fluorinated anatase TiO2(101), with 5.2 terminal F and 5.2 bridging F per nm², surface O atom (bonded to 3 Ti; 2.0 Å below the surface's top heavy atom; one of 6 alike)
functional: r2SCAN+rVV10
shortest bond length O-Ti: 1.93 Å
longest bond length O-Ti: 2.00 Å

the gas-phase abstraction Ti(N(CH3)2)3Cp + H → Ti(CH3NCH2)(N(CH3)2)2Cp + H2
functional: transition-state theory with Eckart tunneling on PBE0-D3(BJ)//ωB97X-D3(BJ)
remark: not checked against measurements
log10 of the rate constant in cm³ molecule⁻¹ s⁻¹ (100 °C, high-pressure limit): -10.6
log10 of the rate constant in cm³ molecule⁻¹ s⁻¹ (200 °C, high-pressure limit): -10.7
log10 of the rate constant in cm³ molecule⁻¹ s⁻¹ (300 °C, high-pressure limit): -10.7
log10 of the rate constant in cm³ molecule⁻¹ s⁻¹ (400 °C, high-pressure limit): -10.7

AlH(CH3)I* on Al-terminated Al3Ta(110)
functional: RPBE//rev-vdW-DF2
remark: the same calculation in rev-vdW-DF2 missed its lab check on binding energies
harmonic free energy of adsorption at 10 Pa (200 °C): -0.01 eV
harmonic free energy of adsorption at 10 Pa (300 °C): 0.27 eV
harmonic free energy of adsorption at 10 Pa (400 °C): 0.54 eV

β-Si3N4 (P63/m), silicon-on-nitrogen antisite next to the nitrogen vacancy (Si_N–V_N), 3-fold Si-coordinated N site (mean distance 1.73 Å) and 3-fold Si-coordinated N site (mean distance 1.74 Å), total magnetic moment 0 μB for q = +2 and 1 μB for q = +1, metastable configuration for q = +1
functional: HISS
remark: such values missed their lab check
relaxation energy (charge +2, from the geometry of charge +1): 1.00 eV
Huang Rhys factor (charge +2, from the geometry of charge +1): 21
effective phonon energy (charge +2, along the +2/+1 configuration coordinate): 40 meV
relaxation energy (charge +1, from the geometry of charge +2): 1.01 eV
Huang Rhys factor (charge +1, from the geometry of charge +2): 21
effective phonon energy (charge +1, along the +2/+1 configuration coordinate): 41 meV

single Ru adatom on Ta(110) with Ga in a quarter of its top layer
functional: RPBE
remark: not checked against measurements; the added element's arrangement is assumed
hopping diffusion barrier in the easiest direction: 1.117 eV
barrier for exchange with a surface atom: 0.805 eV

a-In-Ga-O (cation ratio In:Ga = 1:1), O atom (neighbours Ga at 1.83 Å (which has 4 O), In at 2.15 Å (6 O), In at 2.17 Å (6 O)), quenched, defect-free, sample ID 3, 1 eV broadening applied, energy calibrant: measured ZnO peak
functional: LAK with a full core hole on r2SCAN geometries
remark: such values missed their lab check; a learned potential made the glass
onset of the O K-edge absorption (where the cross-section reaches 0.25 Mb): 531.89 eV
centroid of the O K-edge absorption (over 528 to 548 eV): 538.00 eV
peak energy of the O K-edge absorption (the only peak): 534.1 eV

one Au atom on free-standing pristine monolayer WSe2 in the 1H phase, under 4% biaxial tension, as adsorbed, periodic sheet model with 81 atoms
functional: r2SCAN+rVV10
highest filled level relative to the vacuum (on the atom's side): -5.04 eV
lowest empty level relative to the vacuum (on the atom's side): -4.51 eV

cubic BAs (F-43m), lithium at an interstitial site (Li_i), +1 charge state, 1 × 10²⁰ defects per cm³, excluding phonon scattering by free carriers
functional: PBEsol (partly with r2SCAN force constants) + T-matrix and Boltzmann transport
remark: the same calculation in r2SCAN missed its lab check on dopants that give free carriers
reduction of the lattice thermal conductivity at 300 K: 76 %
added thermal resistivity at 300 K: 2.5 m K/kW

InGaZnO4 (P2/m), Mg on Zn's site next to interstitial H, Ga and Zn ordered in rows, charge +1, C1 symmetry, local vibrational mode: the 3rd highest of 3, a bend or wag of H across its bond to O
functional: PBEsol at r2SCAN's lattice
remark: may lie within the host's longitudinal optical band
harmonic wavenumber: 728 cm-1

wurtzite ZnO, aluminum on the zinc site next to the zinc vacancy (Al_Zn–V_Zn), charge 0, spin 1/2, about C1 symmetry, nucleus: Zn with 4 O at 1.93 to 2.00 Å, 2.0 Å from the atom with the most spin
functional: HSE06 hybrid DFT
remark: the isotropic part lacks core polarization
principal ⁶⁷Zn hyperfine value (smallest in size): -15.7 MHz
principal ⁶⁷Zn hyperfine value (middle in size): -16.9 MHz
principal ⁶⁷Zn hyperfine value (largest in size): -21.1 MHz

initially clean GaN(10-10) with 1.0 adsorbed HF molecules per nm², surface unit cell of 0.99 nm²
functional: r2SCAN+rVV10
mean Bader charge before the modification (surface N bonded to 1 H of the added atoms): -1.59 e
mean Bader charge after the modification (surface N bonded to 1 H of the added atoms): -1.49 e
mean length of the intact back bonds to Ga before the modification (surface N bonded to 1 H of the added atoms): 1.858 Å
mean length of the intact back bonds to Ga after the modification (surface N bonded to 1 H of the added atoms): 1.939 Å

Al2O3, lattice Al atom given an initial recoil energy, corundum structure, PKA coordinated by 6 O, 190-atom supercell at 0 K, recoil direction about 3° off one of its bonds, toward that neighbor, 3° from the direction to a bonded neighbor, 115° from the c axis, impact parameter 0.1 Å with the O atom 1.9 Å ahead, single trajectory, PKA energy 39.1 eV
functional: r2SCAN meta-GGA
remark: not checked against measurements
energy stored in the relaxed damage: 11.47 eV

single Bi atom on S-deficient freestanding monolayer 1H-NbS2, one S atom removed from the top surface, at the transition state for crossing the sheet
functional: rev-vdW-DF2
deformation energy of the sheet: 5.58 eV

(101)-oriented α-cristobalite SiO2 with 4.9 single surface silanol groups per square nanometer, etch step (*O)3Ti(OH) + HF(g) + H2O(g) → (*O)3TiF + H2O(g) + H2O(g) (HF replacing OH, with H2O as the proton's relay; Ti in place of the reacting Si atom), 1.63 nm² supercell
functional: HSE06-D3(BJ)//r2SCAN+rVV10
remark: not checked against measurements; a lower adsorbed state, with the proton already passed, may exist
co-adsorption energy of both molecules before reaction (negative if bound): -1.37 eV

gas-phase dissociative ionization e⁻ + MeCN → CMe + N⁺ + 2 e⁻, parent molecule: acetonitrile
functional: PBE0-D3(BJ)//ωB97X-D3(BJ)
thermochemical threshold energy at 0 K: 23.87 eV

reaction of NiCl2 with CH3OH to form Ni(CH3O)Cl and HCl in the gas phase
functional: collision-limit rate theory on ωB97M-V//ωB97X-D3(BJ)
remark: this method missed its lab check on rates; no saddle was found, and the real rate may be far lower
log10 of an upper bound on the reaction probability per collision (100 °C, high-pressure limit): -7.4
log10 of an upper bound on the reaction probability per collision (200 °C, high-pressure limit): -5.7
log10 of an upper bound on the reaction probability per collision (300 °C, high-pressure limit): -4.6
log10 of an upper bound on the reaction probability per collision (400 °C, high-pressure limit): -3.9

O-deficient t-HfO2 (P42/nmc) with 3.12% of O sites vacant and uncompensated, epitaxially constrained to the polar phase's -2% biaxially strained (111) plane, in its own most stable orientation, Hf32O62 cell
functional: r2SCAN+rVV10
remark: not checked against measurements; the tetragonal cell is distorted, and is tetragonal only on average
shortest edge of the pseudocubic cell: 5.084 Å
middle edge of the pseudocubic cell: 5.086 Å
longest edge of the pseudocubic cell: 5.238 Å

elementary step cyclo[CCCH2CH2CHCHCH2CH2]* → cyclo[CCCH2CH2CHCHCH2CH]* + H* on the Ru(0001) surface
functional: harmonic transition-state theory on rev-vdW-DF2
remark: this method missed its lab check on barriers
log10 of the forward rate constant in s⁻¹ (200 °C): 11.2
log10 of the forward rate constant in s⁻¹ (300 °C): 11.5
log10 of the forward rate constant in s⁻¹ (400 °C): 11.8
log10 of the backward rate constant in s⁻¹ (300 °C, per site at unit coverages): 7.5

epitaxial Mo strained to the in-plane lattice of W(110)
functional: r2SCAN+rVV10
biaxial misfit strain (positive if stretched) (against its own bcc (110)): 0.6 %

gaseous CH4, at 10 Pa with 100 Pa N2 as the bath gas
functional: unimolecular rate theory on ωB97M(2)//PBE0-D3(BJ)
remark: the same calculation in ωB97M-V missed its lab check on main-group rates
log10 of an upper bound on the total one-step unimolecular decomposition rate in s⁻¹ (100 °C): -48.2
log10 of an upper bound on the total one-step unimolecular decomposition rate in s⁻¹ (200 °C): -35.3
log10 of an upper bound on the total one-step unimolecular decomposition rate in s⁻¹ (300 °C): -27.0
log10 of an upper bound on the total one-step unimolecular decomposition rate in s⁻¹ (400 °C): -21.1

O interstitial in amorphous In2O3, at a site where it rests at charge 0 as a peroxide ion, with O bonded to In at 2.13 Å, In at 2.32 Å, and O bonded to In at 2.18 Å, In at 2.20 Å, In at 2.47 Å, Fermi level at the conduction band minimum, against ½O2
functional: HSE06 (relaxed in HSE06)
remark: a learned potential made the glass; not checked against measurements, and a related check on crystals missed; one site in one model
formation energy (charge 0): 1.19 eV
formation energy (charge -1): 0.08 eV
formation energy (charge -2): -0.81 eV

C at the coherent interface of Rh(111) with Ru(0001), one solute atom per 0.75 nm², matched at 1:1 surface cells, rotated by 0°, Ru strained by -0.6% and -0.6%
functional: r2SCAN meta-GGA
remark: this method missed its lab check; an idealized interface, with no sites tried inside the Ru; the host has moments that may be an artifact; the conductor would break within itself first
Rice-Wang change in the work of separation per solute atom (negative if embrittling) (solute on the Ru fracture surface): -0.89 eV
change in the work of separation per area (solute on the Ru fracture surface): -0.19 J/m²

3C-SiC, oxygen on the carbon site (O_C)
functional: r2SCAN with HSE06 band edges
transition level above valence band (+2/+1): 1.93 eV
transition level below conduction band (+2/+1): 0.30 eV

clean TiN(100) surface with an adsorbed Rh_5 cluster, most stable cluster geometry obtained, surface reaction not included
functional: RPBE
remark: the same calculation in r2SCAN+rVV10 missed its lab check
binding energy per atom against isolated adatoms (positive if bound): 0.68 eV
energy to detach one atom as an isolated adatom: 1.32 eV
energy per atom relative to the bulk metal: 1.08 eV
binding energy per atom against free atoms (positive if bound): 3.91 eV
energy to split into adsorbed clusters of 3 and 2 atoms: 1.75 eV